{"compound": "CaZn₂P₂", "space_group": "P-3m1", "system": "-2% [0001] uniaxial strain", "method": "PBEsol+D3(BJ)", "strain energy [meV atom⁻¹]": 3.020, "stress along the uniaxial loading direction (positive for tension) [GPa]": -2.535}